DFT results

B<sub>6</sub>P (R-3m), +2.4% biaxial strain parallel to (0001), zero out-of-plane strain by vdW-DF-C09 => calculated E<sub>g</sub> 2.39 eV [experiment: unstrained B6P (boron carbide type, R-3m): band gap = 3.3 eV (300 K, indirect, E perpendicular to c, optical absorption)]